Calculated properties

rev-vdW-DF2 predicts that an ordered monolayer of the phosphonic acid C11H26NO3P (R-PO(OH)2 → RPO3H* + ½ H2, R = 11-aminoundecyl) on pristine Au(111) (3.43 molecules/nm², 1 per cell) (remark: this kind of calculation missed its lab check; without the herringbone reconstruction) has a monolayer thickness (top atom of the uncoated surface to top atom of the molecules, excluding H) of 12.2 Å.
DD-r2SCAN gives Hf on Si's site next to Mg on Si's site in β-Si3N4 [P63/m] (in its lowest form at each charge) (remark: not checked against measurements) a defect relaxation volume for q = 0 of 18.0 Å^3, a slope of the defect formation energy versus biaxial strain in the (001) plane (tensile positive) for charge state 0 of -640 meV/%, a lowest slope of formation energy vs. tensile strain among defect orientations, uniaxial stress along [100], charge 0 of -323 meV/% and a strain derivative of the defect formation energy for uniaxial stress along [100] (tensile strain positive), charge state 0, maximum over defect orientations of -112 meV/%.
DFT (r2SCAN) predicts that an O vacancy with added N near the interface of amorphous Al2O3 on amorphous In3GaZn2O8 (2.6 Å into the amorphous In3GaZn2O8 from interface 1) (remark: one site in one model; the defect moves or rebonds away from this site; a lower structure may be missing; includes a wider rearrangement of the stack; an unsure charge correction; not checked against measurements) has a passivation reaction energy referenced to N2 molecules, with the Fermi level at mid-gap of amorphous In3GaZn2O8 (negative = exothermic) of 1.10 eV and a ΔE of the reaction defect + NH3 → passivated defect + 3/2 H2 at EF = midgap of amorphous In3GaZn2O8 (ΔE < 0 exothermic) of 2.09 eV.
r2SCAN+rVV10 gives TaCl5 on bare, buckled-dimer Si0.5Ge0.5(100) with p(2×2) periodicity (molecular adsorbate, areal density 0.82 nm⁻²) (remark: partly dissociated, with a bond stretched by over 18%; one random arrangement of the alloy) an energy cost of deforming the surface to its adsorbed geometry of 0.48 eV, an adsorbate contribution to the deformation energy of 1.84 eV, an interaction energy of the deformed adsorbate and surface of -4.33 eV, a nonlocal correlation contribution to the adsorption energy (dispersion) of -0.45 eV, a ΔZPVE upon adsorption of 0.01 eV and a highest adsorbate harmonic frequency of 420 cm^-1.
PBE0-D3(BJ)/SMD//B3LYP-D4 gives Ge–Ge scission by F⁻ in aqueous media (germanium modeled as the GeH2(GeH3)–GeH3 cluster) (1 further explicit water, etchant at 1 mol/L, an alternative to the lowest path found, direct path with no adduct) (remark: this method missed its lab check; rough, as a constrained structure stands in for a saddle; with so few waters the barrier may be far off; ωB97M-V's barriers for Ge and SiGe are far above those from measured etch rates) a ΔG‡ at 25 °C (maximum rise in G from the reactants or any prior minimum) of 127.2 kJ mol⁻¹.
binary-encounter-Bethe (BEB) theory on G0W0 levels//ωB97X-D3(BJ) gives gaseous MgCp(NHtBu) (name: (tert-butylamido)(cyclopentadienyl)magnesium) (remark: not checked against measurements) an electron energy E_max at peak ionization cross section of 70 eV.
DFT (r2SCAN) predicts that NiAl3 [Pnma] (cementite-type structure, axes c < a < b, in tension along [010], other stresses relaxed) (remark: this method missed its lab check; in r2SCAN an instability sets in before the peak) has a tensile σ_ideal (first true-stress peak) of 14.1 GPa and a theoretical strength as a fraction of the modulus of elasticity E of 0.084.
RPBE on r2SCAN geometries gives Be impurity in osmium [P6_3/mmc] (remark: the same calculation in r2SCAN missed its lab check on differences between solutes) an equilibrium activation energy for diffusion by the vacancy mechanism, relative to its most stable site of 5.09 eV.
PBEsol on HSE06 geometries predicts that a nearest-neighbor Ge(La)–N(O) pair in hexagonal lanthanum sesquioxide [P-3m1] (charge +3, spin 1/2, on the O site with 4 La at a mean 2.39 Å, about C1 symmetry, nucleus: La with 7 O at 2.30 to 2.82 Å, 3.64 Å from the atom with the most spin) has a spin density integrated over the atom's Voronoi cell of 0.006 electrons.
harmonic transition-state theory on RPBE//rev-vdW-DF2 predicts that the bond-breaking step that turns adsorbed AlH(CH3)2Cl into adsorbed AlH(CH3)2 plus chlorine adatom on Al/Ru-terminated RuAl(110) (remark: the saddle is mainly another motion than the bond's breaking; further bonds break past the saddle) has a log10 of the forward rate constant in s⁻¹ at 200 °C of 13.0, a log10 of the forward rate constant in s⁻¹ at 300 °C of 13.1, a log10 of the forward rate constant in s⁻¹ at 400 °C of 13.1 and a common logarithm of the rate constant of the back reaction in s⁻¹ per site, at 300 °C and unit coverages of 7.8.
optB86b-vdW predicts that a 4-layer stack of BN in Ab Ba Ab Ba stacking (stacking listed bottom to top, anions in uppercase) (remark: not checked against measurements; this method probably binds layers somewhat too strongly) has a layer-layer binding energy per vdW interface of 25.18 meV/Å^2.
rev-vdW-DF2//r2SCAN+rVV10 gives the etch step (*O)SiF3 + HF(g) + NH3(g) → *OH + NH3(g) + SiF4(g) (HF breaking the last Si-O back bond, with NH3 as the proton's relay; once the site has reacted with 2 HF) on hydroxylated α-quartz SiO2(10-10) with 7.6 vicinal silanols nm⁻² (1.31 nm² slab model) (remark: r2SCAN+rVV10 missed its lab check on barriers; a higher saddle may lie on the way; a proton is already shared or passed in the adsorbed state) a barrier height ΔE‡ above the adsorbed pre-reaction complex of 1.42 eV.
rev-vdW-DF2 predicts that an ordered monolayer of the sulfonic acid C6H6O3S (R-SO3H → RSO3* + H*, R = phenyl, H* on a surface anion) on clean rutile SnO2(110) slab (3.11 molecules/nm², 2 per cell) (remark: this kind of calculation missed its lab check; sensitive to the slab's thickness) has a monolayer thickness (top atom of the uncoated surface to top atom of the molecules, excluding H) of 4.9 Å.
DFT (PBEsol) predicts that randomly distributed Re_Cu substitutional defects in copper [Fm-3m] (12.0 defects per 100 lattice sites) has a DOS at EF of 0.48 states/(eV atom).
RPBE gives a single titanium adatom at a close-packed step of V(110) (remark: the same calculation in r2SCAN+rVV10 missed its lab check on barriers) an upper-terrace diffusion barrier (hopping) of 0.089 eV, a step-edge diffusion barrier (hopping along the step's foot) of 0.198 eV, an Ea for step descent by hopping (initial state at the upper step edge) of 1.122 eV, a step-edge (Ehrlich–Schwoebel) barrier for interlayer hopping, descent saddle minus terrace saddle of 1.203 eV, an Eex for descent of the step (from the upper edge) of 0.341 eV and a ΔEES for the exchange mechanism, ETS(descent) − ETS(terrace) of 0.422 eV.
hybrid DFT (HSE06) predicts that a vacant O site near the interface of orthorhombic-phase HfO2(100) on amorphous SiO2 (0.6 Å from interface 1 in a-SiO2, coordinated by 1 Hf and 1 Si) (remark: one site in one model; this method missed its lab check) has a Fermi energy, from the orthorhombic HfO2 VBM, at which charge states +2 and 0 are equally stable of 3.45 eV, an ε(+2/0) below the CBM of orthorhombic HfO2 of 2.58 eV, a +2/0 CTL referenced to the VBM of amorphous SiO2 of 4.00 eV and a (+2/0) charge transition level below the CBM of amorphous SiO2 of 3.47 eV.